DFT results

Compound  Symmetry  Theory  Bulk modulus B [GPa]
rhombohedral RhInS₃  R3c  r²SCAN+rVV10  112
Zr4TiO5  P31m  r²SCAN+U  200
cubic InCo₂Y  Fm-3m  r2SCAN meta-GGA  82
tetragonal Fe₂GeS₄  I-4  r2SCAN meta-GGA  46
ZnCoO2  Pmc21  r²SCAN+U  148
triclinic CsOF₈P  P-1  r²SCAN+rVV10  14
monoclinic Zn₃MgSb₄  P2₁  r2SCAN meta-GGA  51
triclinic C₁₂H₁₁BNF₃  P1  r²SCAN+rVV10  10
trigonal CaGeSi₄  P-3m1  DFT (PBEsol)  72
cubic IrReMo₆  Pm-3  r2SCAN meta-GGA  299
K4PdAu5  C2/m  r2SCAN meta-GGA  40
rhombohedral Be₃LiNOF₈  R3  r²SCAN+D3  12
rhombohedral ZnCuS₂  R3m  r2SCAN meta-GGA  83
cubic RhTiLiSi  F-43m  r2SCAN meta-GGA  165
orthorhombic TmB₃O₆  Ibam  r2SCAN meta-GGA  164
Ni6Pd  R-3  r2SCAN meta-GGA  210
Rb4Pt3S5  R-3  r2SCAN meta-GGA  26
orthorhombic Mn₂MgCaO₄  Cmmm  r2SCAN meta-GGA  150
tetragonal InAgGeSe₄  I-4  r²SCAN+rVV10  37
BeGeP2  P-4m2  r2SCAN meta-GGA  93
MgZnSe2  Pmc21  r²SCAN+rVV10  58
hexagonal MoScC₂  P6₃/mmc  DFT (PBEsol)  259
orthorhombic Zn₃BaO₄  Cmc2₁  r2SCAN meta-GGA  107
orthorhombic AlZnON  Pna2₁  r2SCAN meta-GGA  166